DFT results

compound, method, remark, result
CaNb2O6 (010) on trigonal SiO2 (10-10), r²SCAN+rVV10 with HSE06 band edges, -, Ev(CaNb2O6) - Ev(SiO2) -0.152 eV; Ec(CaNb2O6) - Ec(SiO2) -2.73 eV
"Pna21 ZnSiN2(010) on P63mc AlN(11-20), fit 2", r²SCAN+rVV10 with HSE06 band edges, -, Ev(ZnSiN2) - Ev(AlN) 0.398 eV; Ec(ZnSiN2) - Ec(AlN) -0.367 eV
LaLuO3 (100) on NaInS2 (10-14), r²SCAN+rVV10 with HSE06 band edges, -, Ev(LaLuO3) - Ev(NaInS2) -1.04 eV; Ec(LaLuO3) - Ec(NaInS2) 2.71 eV
P-4m2 InGaSb2(112) [zincblende (110)] on Ia-3 Gd2O3(110), r²SCAN+rVV10 with HSE06 band edges, 4f levels left out, Ev(InGaSb2) - Ev(Gd2O3) 2.44 eV; Ec(InGaSb2) - Ec(Gd2O3) -2.84 eV
Fm-3m Mg2Sn(111) on R-3c Al2O3(0001), r²SCAN+rVV10 with HSE06 band edges, -, Ev(Mg2Sn) - Ev(Al2O3) 5.00 eV; Ec(Mg2Sn) - Ec(Al2O3) -3.15 eV
cubic ZnS (110) on SiSe2 (110), r²SCAN+rVV10 with HSE06 band edges, -, Ev(ZnS) - Ev(SiSe2) -0.0171 eV; Ec(ZnS) - Ec(SiSe2) 0.730 eV
"InSb (111)B on rhombohedral Al2O3 (0001), fit 3", r²SCAN+rVV10 with HSE06 band edges, -, Ev(InSb) - Ev(Al2O3) 2.24 eV; Ec(InSb) - Ec(Al2O3) -5.87 eV
SiB3 (010) on Xe (110), r²SCAN+rVV10 with HSE06 band edges, -, Ev(SiB3) - Ev(Xe) 1.28 eV; Ec(SiB3) - Ec(Xe) -3.50 eV
AlSb (110) on cubic CdS (110), r²SCAN+rVV10 with HSE06 band edges, -, Ev(AlSb) - Ev(CdS) 1.85 eV; Ec(AlSb) - Ec(CdS) 1.30 eV
tetragonal ZrO2 (001) on BaSnO3 (100), r²SCAN+rVV10 with HSE06 band edges, -, Ev(ZrO2) - Ev(BaSnO3) -1.03 eV; Ec(ZrO2) - Ec(BaSnO3) 2.08 eV
MgCl2 (0001) on B6P (0001), r²SCAN+rVV10 with HSE06 band edges, -, Ev(MgCl2) - Ev(B6P) -2.14 eV; Ec(MgCl2) - Ec(B6P) 1.66 eV
LaCuOSe (102) on PrOCl (001), r²SCAN+rVV10 with HSE06 band edges, 4f levels left out, Ev(LaCuOSe) - Ev(PrOCl) 2.83 eV; Ec(LaCuOSe) - Ec(PrOCl) -0.440 eV
Ge2As2Te5 (0001) on cubic C (110), r²SCAN+rVV10 with HSE06 band edges, -, Ev(Ge2As2Te5) - Ev(C) 1.35 eV; Ec(Ge2As2Te5) - Ec(C) -3.50 eV
tetragonal ZrO2 (001) on MgTe2 (100), r²SCAN+rVV10 with HSE06 band edges, -, Ev(ZrO2) - Ev(MgTe2) -3.78 eV; Ec(ZrO2) - Ec(MgTe2) 0.170 eV
BeF2 (10-11) on Ge (110), r²SCAN+rVV10 with HSE06 band edges, -, Ev(BeF2) - Ev(Ge) -7.51 eV; Ec(BeF2) - Ec(Ge) 2.88 eV
AgInS2 (110) on Ge (110), r²SCAN+rVV10 with HSE06 band edges, -, Ev(AgInS2) - Ev(Ge) -1.38 eV; Ec(AgInS2) - Ec(Ge) -0.602 eV
P63/mmc MoSe2(0001) on R-3m TlBiS2(01-12), r²SCAN+rVV10 with HSE06 band edges, -, Ev(MoSe2) - Ev(TlBiS2) -0.0637 eV; Ec(MoSe2) - Ec(TlBiS2) 0.941 eV
P42/mnm MnO2(100) on Fd-3m Ge(100), r²SCAN+rVV10 with HSE06 band edges, -, Ev(MnO2) - Ev(Ge) -1.79 eV; Ec(MnO2) - Ec(Ge) -0.691 eV
Bi2OS2 (001) on HfSe2 (0001), r²SCAN+rVV10 with HSE06 band edges, -, Ev(Bi2OS2) - Ev(HfSe2) 0.297 eV; Ec(Bi2OS2) - Ec(HfSe2) 0.238 eV
P63mc ZnO(11-20) on Pnma BeAl2O4(101), r²SCAN+rVV10 with HSE06 band edges, -, Ev(ZnO) - Ev(BeAl2O4) 1.50 eV; Ec(ZnO) - Ec(BeAl2O4) -4.38 eV
SiC (110) (F-43m) on Nb2O5 (100), r²SCAN+rVV10 with HSE06 band edges, -, Ev(SiC) - Ev(Nb2O5) 1.86 eV; Ec(SiC) - Ec(Nb2O5) -0.0238 eV
SrF2 (111) on BaB2O4 (11-20), r²SCAN+rVV10 with HSE06 band edges, -, Ev(SrF2) - Ev(BaB2O4) -2.31 eV; Ec(SrF2) - Ec(BaB2O4) 0.0327 eV
InSe (0001) (P63/mmc) on BaI2 (001), r²SCAN+rVV10 with HSE06 band edges, -, Ev(InSe) - Ev(BaI2) 0.0857 eV; Ec(InSe) - Ec(BaI2) -2.69 eV
Ibam SiS2(010) on F-43m GaAs(100), r²SCAN+rVV10 with HSE06 band edges, -, Ev(SiS2) - Ev(GaAs) -2.74 eV; Ec(SiS2) - Ec(GaAs) -0.166 eV